Calculated properties

gaseous tris(dimethylamido)bismuth (Bi(NMe2)3), Bi atom (bonded to 3 N), in the isolated-molecule limit
functional: HSE06 ΔSCF on r2SCAN+rVV10 geometries
remark: its lab check passed, but lacked some of these elements; its calibration, in a metal, may not carry over
bismuth 4f7/2 ionisation energy referred to the vacuum level and calibrated against one measured line: 163.87 eV